Simulation summary

We ran DFT (r2SCAN) on monoclinic In7AlP2As6 in Pm (remark: doubtful: it includes the strain energy of another functional's geometry) and found that its formation enthalpy is -0.40 eV atom⁻¹.

We ran PBE+D3 on rhombohedral InAl4P5 in R3m (remark: doubtful: it includes the strain energy of another functional's geometry) and found that its formation enthalpy is -0.54 eV atom⁻¹.

We ran PET-MAD-S 1.6 (machine-learned potential) on tetragonal AgCuSn in I4/mmm and found that its formation enthalpy is 0.09 eV atom⁻¹.

We ran DFT (LDA) on orthorhombic CaZn4Cu in Cmmm and found that its formation enthalpy is -0.23 eV atom⁻¹.